According to r2SCAN meta-GGA, Tb₃Ru₂Ge₃ (Cmcm) has an electrons per atom (filled shells, Ge 4p) of 2.9 and a band centre from the Fermi level (filled shells, Ge 4p) of -2.88 eV. According to r2SCAN meta-GGA, V₂Ni₃Ga (Cmmm) has an electrons per atom (filled shells, V 3d) of 3.9, a band centre from the Fermi level (filled shells, V 3d) of -2.16 eV, an electrons per atom (filled shells, Ni 3d) of 8.8, a band centre from the Fermi level (filled shells, Ni 3d) of -2.50 eV, an electrons per atom (filled shells, Ga 4s) of 1.3 and a band centre from the Fermi level (filled shells, Ga 4s) of -7.44 eV. According to r2SCAN meta-GGA, Ca₃Sn₂ (P4₃2₁2) has an electrons per atom (filled shells, Sn 5s) of 1.7, a band centre from the valence band top (filled shells, Sn 5s) of -7.03 eV, an electrons per atom (filled shells, Sn 5p) of 4.0 and a band centre from the valence band top (filled shells, Sn 5p) of -1.68 eV. At the r²SCAN+rVV10 level, C₁₀H₈N₆ (P2₁/c) shows an electrons per atom (filled shells, C 2p) of 2.6, a band centre from the valence band top (filled shells, C 2p) of -5.99 eV, an electrons per atom (filled shells, H 1s) of 0.7, a band centre from the valence band top (filled shells, H 1s) of -6.87 eV, an electrons per atom (filled shells, N 2p) of 3.4 and a band centre from the valence band top (filled shells, N 2p) of -4.56 eV.